When CuIn5 (P4/mmm) (-4.5% biaxial strain in the (100) plane) is calculated with HSE (remark: doubtful), the E_strained − E_unstrained is 21.04 meV per atom.

When β-indium monoselenide (-2% biaxial strain in the (0001) plane) is calculated with r2SCAN+D3(BJ), the E_strained − E_unstrained is 6.759 meV per atom and the mean in-plane stress (negative in compression) is -1.858 GPa.

We ran GGA-PBEsol on Ba2ZrS2Te2 (I4/mmm) (-3% uniaxial strain along [001]) and found that its E_strained − E_unstrained is 7.740 meV per atom and its longitudinal stress in uniaxial tension (+) or compression (−) is -2.780 GPa.

When magnesium aluminate (R3m) (-1.2% uniaxial strain along [11-20]) is calculated with GGA-PBEsol, the E_strained − E_unstrained is 1.169 meV per atom and the longitudinal stress in uniaxial tension (+) or compression (−) is -3.305 GPa.

We ran GGA-PBEsol on Au (Fm-3m) (+1.5% biaxial strain in the (111) plane) (remark: doubtful) and found that its E_strained − E_unstrained is 2.641 meV per atom.

We ran PET-OMat-S (machine-learned potential) on WFe2Ni (P4/mmm) (+0.8% biaxial strain in the (001) plane) and found that its E_strained − E_unstrained is 1.209 meV per atom and its mean in-plane stress (negative in compression) is 1.959 GPa.

We ran r²SCAN on Zr3Co3Zn2Hg (Amm2) (-4.5% biaxial strain in the (001) plane, other dimensions held) (remark: doubtful) and found that its E_strained − E_unstrained is 65.11 meV per atom and its mean in-plane stress (negative in compression) is -15.96 GPa.

We ran SevenNet-l3i5 (machine-learned potential) on La4N2O3 (C2/m) (+2.4% biaxial strain in the (001) plane, other dimensions held) and found that its E_strained − E_unstrained is 12.07 meV per atom and its mean in-plane stress (negative in compression) is 3.771 GPa.

When Ba3SrNb2O9 (P-3m1) (+6.75% shear strain between [0001] and [11-20]) is calculated with PET-MAD-S 1.6 (machine-learned potential), the E_strained − E_unstrained is 12.88 meV per atom and the shear stress τ is 3.936 GPa.

When alpha-TeVO4 (+1% biaxial strain in the (100) plane) is calculated with PET-OMat-S+D3(BJ) (machine-learned potential), the E_strained − E_unstrained is 1.359 meV per atom and the mean in-plane stress (negative in compression) is 1.707 GPa.

When Ba2HfSTe2Se (Immm) (+0.8% biaxial strain in the (010) plane) is calculated with r²SCAN, the E_strained − E_unstrained is 1.179 meV per atom and the mean in-plane stress (negative in compression) is 0.778 GPa.

When In3Ga3PAs5 (R3) (-0.5% uniaxial strain along [0001]) is calculated with r²SCAN, the E_strained − E_unstrained is 0.345 meV per atom and the longitudinal stress in uniaxial tension (+) or compression (−) is -0.737 GPa.

When ordered Ta0.25Nb0.75As0.5P0.5 (Cm) (+2.25% biaxial strain in the (001) plane) is calculated with GGA-PBEsol, the E_strained − E_unstrained is 13.96 meV per atom and the mean in-plane stress (negative in compression) is 6.394 GPa.

We ran DFT-LDA on tantalum phosphide (I41md) (-1.5% biaxial strain in the (100) plane) and found that its E_strained − E_unstrained is 7.789 meV per atom and its mean in-plane stress (negative in compression) is -5.471 GPa.

We ran GGA-PBEsol on MnFe2MgN (P4/mmm) (+1% biaxial strain in the (001) plane) and found that its E_strained − E_unstrained is 2.331 meV per atom and its mean in-plane stress (negative in compression) is 3.660 GPa.

We ran GFN1-xTB (tight binding) on zinc blende indium phosphide (F-43m) (+2.25% shear strain between [001] and [110]) and found that its E_strained − E_unstrained is 1.391 meV per atom and its shear stress τ is 0.754 GPa.

We ran r²SCAN on ordered Cd0.75Hg0.25S0.5Se0.5 (R3m) (+1.6% biaxial strain in the (11-20) plane, other dimensions held) and found that its E_strained − E_unstrained is 4.677 meV per atom and its mean in-plane stress (negative in compression) is 1.866 GPa.

When SrTa4O11 (P6322) (+2% uniaxial strain along [1-100]) is calculated with r²SCAN, the E_strained − E_unstrained is 0.432 meV per atom and the longitudinal stress in uniaxial tension (+) or compression (−) is 1.048 GPa.

When PbMg2Se2Te (Immm) (+2.25% uniaxial strain along [001], other dimensions held) is calculated with MACE-MPA-0 (machine-learned potential), the E_strained − E_unstrained is 3.534 meV per atom and the longitudinal stress in uniaxial tension (+) or compression (−) is 1.870 GPa.

When C4Cl3CoO4Si (R3) (-0.75% uniaxial strain along [11-20]) is calculated with CHGNet 0.3.0+D3(BJ) (machine-learned potential), the E_strained − E_unstrained is -0.067 meV per atom and the longitudinal stress in uniaxial tension (+) or compression (−) is -0.009 GPa.

When cubic tin telluride (+0.5% uniaxial strain along [111]) is calculated with GGA-PBEsol, the E_strained − E_unstrained is 0.073 meV per atom and the longitudinal stress in uniaxial tension (+) or compression (−) is 0.215 GPa.

When MnGaGe (P4/nmm) (+2% biaxial strain in the (001) plane, other dimensions held) is calculated with GGA-PBEsol (remark: doubtful), the E_strained − E_unstrained is 10.56 meV per atom.

When purple plague (AuAl2) (+1% biaxial strain in the (111) plane) is calculated with MACE-MPA-0 (machine-learned potential), the E_strained − E_unstrained is 2.293 meV per atom and the mean in-plane stress (negative in compression) is 1.957 GPa.

We ran PET-OMat-S (machine-learned potential) on AgCuAu3Sn3 (P3m1) (+1.5% biaxial strain in the (10-10) plane) and found that its E_strained − E_unstrained is 1.967 meV per atom and its mean in-plane stress (negative in compression) is 1.000 GPa.